Crystal	Symmetry	Method	Remark	Energy of formation [eV per atom]	experiment
cubic RuPt₃	Pm3̄m	r²SCAN	-	0.07	-
monoclinic Pb₃HgTe₄	C2/m	LAK	doubtful: it includes the strain energy of another functional's geometry	-0.26	-
rhombohedral Be₂Hg₅Te₇	R3m	r²SCAN	-	-0.20	-
orthorhombic Hf₂RuN	Immm	PET-OMat-S (machine-learned potential)	-	-0.63	-
SrZnPtO4	P2/m	GGA-PBEsol	-	-1.52	-
rhombohedral Sc₂GeS	R3̄m	r²SCAN+SOC	-	-1.55	-
KMg4Sb3	P4/mmm	GGA-PBEsol	-	-0.46	-
orthorhombic Ba₂SrS₃	Immm	r²SCAN	-	-2.44	-
rhombohedral ordered Hg₀.₂₅Cd₀.₇₅S₀.₂₅Te₀.₇₅	R3m	TM	-	-0.30	-
tetragonal MoRu₂Ag	P4/mmm	MS-B86bl	doubtful: it includes the strain energy of another functional's geometry	0.35	-
rhombohedral NaLaIn₂Cl₆	R3	r²SCAN	-	-1.88	-
rhombohedral ScFBrI	R3m	SevenNet-l3i5+D3(BJ) (machine-learned potential)	-	-2.34	-
monoclinic Zn₃AsBr₃	Pm	PET-OMAD-S+D3(BJ) (machine-learned potential)	-	-0.67	-
monoclinic Ag₆In	C2/m	HSE	-	-0.05	-
trigonal TaWMo₄	P3̄m1	GAM	-	-0.07	-
tetragonal NaGaPbO₄	I4̄	MACE-MPA-0 (machine-learned potential)	-	-1.49	-
ReTe2	P63/mmc	optB88-vdW	-	0.24	-
monoclinic PoCl	C2/m	rev-vdW-DF2	doubtful: it includes the strain energy of another functional's geometry	-0.51	-
beta-diplatinum silicide	-	DFT-LDA	doubtful: it includes the strain energy of another functional's geometry	-0.64	Pt2Si (I4/mmm): formation enthalpy = -213.4 kJ/mol
BaCaGa	I4mm	PET-OMAD-S (machine-learned potential)	-	-0.27	-
K2GaScO4	P2/m	RPA@r²SCAN	-	-2.47	-
TaTi2SiC4	P3m1	r²SCAN	-	-0.24	-
Ba2ScAuO6	Fm-3m	r²SCAN+D3(BJ)	-	-2.37	-
orthorhombic V₂Pd	Fmmm	optB88-vdW	-	-0.16	-
tetragonal YAgAu₂	I4/mmm	r²SCAN	-	-0.65	-
tetragonal BaSr₂La	P4/mmm	GGA-PBEsol	-	0.13	-
monoclinic OsAlO₄	P2₁/c	HSE	doubtful	-1.78	-
tetragonal AgAlGeS₄	I4̄	DFT-LDA	-	-0.66	-
tetradymite (Te₂Bi₂S)	-	r²SCAN+D3(BJ)	-	-0.36	-
tetragonal HfTa₂N	P4/nmm	HSE	-	-0.87	-
rhombohedral NaGeP	R3m	GGA-PBEsol	-	-0.29	-
trigonal InAuNiSn	P3m1	WC	-	-0.12	-